Computed values

Neutral antisite Rb on the Fr sublattice in cubic GaRbFr<sub>2</sub>F<sub>6</sub> in Fm-3m, #225 (30-atom simulation cell) was studied in B1WC, where its theoretical widest gap near the Fermi level equals 7.595 eV and its theoretical gap between filled and empty levels equals 7.595 eV.